{"formula": "rhombohedral BaHfF6", "sg": "#166", "xc": "HLE16", "remark": "doubtful", "mean electron mass [m_e]": 7.53}
{"formula": "monoclinic LaInSe2", "sg": "#11", "xc": "PET-OMAD-S (machine-learned potential)", "shear modulus (Hill average) [GPa]": 24.31, "Young's modulus (Hill average) [GPa]": 62.82, "Poisson's ratio (Hill average)": 0.292, "longitudinal speed of sound in a polycrystal [km/s]": 3.547, "transverse speed of sound in a polycrystal [km/s]": 1.921, "elastic Debye temperature [K]": 215.6}
{"formula": "cubic Ti4Pt4Si3Ge", "sg": "#215", "xc": "PBEsol", "bulk modulus [GPa]": 177}
{"formula": "SrPtBi2", "sg": "Cmmm", "xc": "r²SCAN", "computed band gap [eV]": 0.00}
{"formula": "monoclinic HfZrPt2Se4Te4", "sg": "#8", "xc": "vdW-DF-cx", "remark": "doubtful: it includes the strain energy of another functional's geometry", "energy of mixing from HfPtSe2Te2 and ZrPtSe2Te2 in the P3m1 structure [meV/atom]": -0.033}
{"formula": "monoclinic BiSbSTe2", "sg": "#8", "xc": "PET-OMAD-S+D3(BJ) (machine-learned potential)", "energy of formation [eV/atom]": -0.24}
{"formula": "monoclinic SrPbHf2S2O4", "sg": "#8", "xc": "PBEsol", "volume [Å³/atom]": 16.9}
{"formula": "Na3Ag2AuC6", "sg": "C2/m", "xc": "HSE06", "computed band gap [eV]": 2.09}
{"formula": "fluorite-type BaF2", "case": "(001) plane strained biaxially by -3%", "lab value": "unstrained BaF2 (Fm-3m): thermal conductivity = 11.3 W/(m K) (single crystal, 303 K), thermal conductivity = 0.109 W/(cm K) (single crystal, 305 K); unstrained BaF2 (fluorite, Fm-3m): thermal conductivity = 0.11 W/(cm K) (single crystal, 323 K)", "xc": "PET-OMAD-S (machine-learned potential)", "mean lattice thermal conductivity at 300 K [W/(m K)]": 7.846, "lattice thermal conductivity across the c axis at 300 K [W/(m K)]": 7.711, "lattice thermal conductivity along the c axis at 300 K [W/(m K)]": 8.117, "mean lattice thermal conductivity at 300 K with a single isotope of each element [W/(m K)]": 7.869}
{"formula": "monoclinic Cd4SSe2Te", "sg": "#10", "xc": "HISS", "volume [Å³/atom]": 23.4}
{"formula": "monoclinic AgHg2InSe2S2", "sg": "#8", "xc": "PBEsol", "lowest optical phonon at the zone centre (negative if imaginary) [cm⁻¹]": 17.79}
{"formula": "rhombohedral Zn2SnSiO6", "sg": "#146", "xc": "RS-DDH", "computed band gap [eV]": 4.75}
{"formula": "monoclinic Sc2O2IBr", "sg": "#12", "xc": "vdW-DF2", "remark": "doubtful", "mean electron mass [m_e]": 2.35}
{"formula": "rock-salt GaN", "sg": "Fm-3m", "lab value": "GaN (P63mc): shear modulus = 118 GPa, Young's modulus = 308 GPa (single crystal)", "xc": "PBEsol", "shear modulus (Hill average) [GPa]": 153.5, "Young's modulus (Hill average) [GPa]": 377.2, "elastic constant C11 [GPa]": 354.9, "elastic constant C12 [GPa]": 170.0, "elastic constant C44 [GPa]": 215.6}
{"formula": "rhombohedral HgZn3S3Te", "sg": "#160", "xc": "r2SCAN+D4", "energy of formation [eV/atom]": -0.67}
{"formula": "trigonal SrSnP2O8", "sg": "#147", "xc": "BLYP", "mean electron mass [m_e]": 0.67}